Q: What does DFT-r2SCAN give for KNiUS3 (Cmcm)?
A: The magnitude of the Ni spin magnetic moment with spin-orbit coupling is 0.66 μ_B, the magnitude of the U spin magnetic moment with spin-orbit coupling is 1.58 μ_B and the total spin magnetization with SOC is 0.91 μB per formula unit.

Q: What does r2SCAN+U give for SnFeBa2O6 (Fm-3m)?
A: The magnitude of the Fe spin magnetic moment with spin-orbit coupling is 3.66 μ_B and the total spin magnetization with SOC is 4.00 μB per formula unit.

Q: What does DFT-r2SCAN give for Ni2Ir (P-3m1)?
A: The magnitude of the Ni spin magnetic moment with spin-orbit coupling is 0.90 μ_B, the magnitude of the Ir spin magnetic moment with spin-orbit coupling is 0.38 μ_B and the total spin magnetization with SOC is 2.04 μB per formula unit.

Task: estimate the DFT-r2SCAN result for InPtPdMn (I-4m2).
Answer: magnitude of the Mn spin magnetic moment with spin-orbit coupling 4.18 μ_B

Task: estimate the DFT-r2SCAN result for PtGd (Pnma).
Answer: magnitude of the Gd spin magnetic moment with spin-orbit coupling 7.04 μ_B and total spin magnetization with SOC 7.20 μB per formula unit

Task: estimate the r2SCAN+U+rVV10 result for MnTlLi2Br6 (R-3).
Answer: magnitude of the Mn spin magnetic moment with spin-orbit coupling 4.49 μ_B

Task: estimate the DFT-r2SCAN result for Pu2PaSr3N6 (C2/m).
Answer: magnitude of the Pu spin magnetic moment with spin-orbit coupling 3.82 μ_B and total spin magnetization with SOC 8.69 μB per formula unit

Task: estimate the DFT-r2SCAN result for CrHfGe (P-62m).
Answer: magnitude of the Hf spin magnetic moment with spin-orbit coupling 0.25 μ_B, magnitude of the Cr spin magnetic moment with spin-orbit coupling 2.44 μ_B and total spin magnetization with SOC 2.12 μB per formula unit

Task: estimate the r2SCAN+rVV10 result for ReK2Br2Cl4 (C2/m).
Answer: magnitude of the Re spin magnetic moment with spin-orbit coupling 1.78 μ_B

Task: estimate the r2SCAN+U+rVV10 result for RbMnSn2Br8 (P-1).
Answer: magnitude of the Mn spin magnetic moment with spin-orbit coupling 4.35 μ_B

Q: What does r2SCAN+U give for Pu2AcCs2O7 (I4/mmm)?
A: The magnitude of the Pu spin magnetic moment with spin-orbit coupling is 2.91 μ_B and the total spin magnetization with SOC is 6.71 μB per formula unit.

Task: estimate the r2SCAN+rVV10 result for BaAgPuTe3 (Cmcm).
Answer: magnitude of the Pu spin magnetic moment with spin-orbit coupling 4.80 μ_B and total spin magnetization with SOC 4.87 μB per formula unit

Q: What does DFT-r2SCAN give for ZrNpCaO6 (P-31c)?
A: The magnitude of the Np spin magnetic moment with spin-orbit coupling is 0.93 μ_B and the total spin magnetization with SOC is 0.94 μB per formula unit.

Task: estimate the DFT-r2SCAN result for UCuAsN (P4/nmm).
Answer: magnitude of the U spin magnetic moment with spin-orbit coupling 0.97 μ_B and total spin magnetization with SOC 0.96 μB per formula unit

Task: estimate the DFT-r2SCAN result for NpLi3Ge2Se6 (C2/m).
Answer: magnitude of the Np spin magnetic moment with spin-orbit coupling 2.85 μ_B

Task: estimate the r2SCAN+U result for Sn2NpGaBr8 (P2/m).
Answer: magnitude of the Np spin magnetic moment with spin-orbit coupling 3.65 μ_B and total spin magnetization with SOC 3.88 μB per formula unit

Task: estimate the r2SCAN+U+rVV10 result for Ga2CoI8 (C2/m).
Answer: magnitude of the Co spin magnetic moment with spin-orbit coupling 2.63 μ_B

Q: What does r2SCAN+rVV10 give for Cs3AmO2Cl4 (C2/c)?
A: The magnitude of the Am spin magnetic moment with spin-orbit coupling is 3.25 μ_B, the magnitude of the O spin magnetic moment with spin-orbit coupling is 0.17 μ_B and the total spin magnetization with SOC is 3.86 μB per formula unit.

Task: estimate the DFT-r2SCAN result for Ir6FeCr (P4/mmm).
Answer: magnitude of the Cr spin magnetic moment with spin-orbit coupling 2.25 μ_B, magnitude of the Fe spin magnetic moment with spin-orbit coupling 3.21 μ_B, magnitude of the Ir spin magnetic moment with spin-orbit coupling 0.26 μ_B and total spin magnetization with SOC 2.30 μB per formula unit

Q: What does DFT-r2SCAN give for Zr2AgTeO8 (C2/m)?
A: The magnitude of the Ag spin magnetic moment with spin-orbit coupling is 0.44 μ_B.

Q: What does r2SCAN+rVV10 give for Pu3Cs3SbSe8 (R-3m)?
A: The magnitude of the Pu spin magnetic moment with spin-orbit coupling is 4.43 μ_B and the total spin magnetization with SOC is 13.56 μB per formula unit.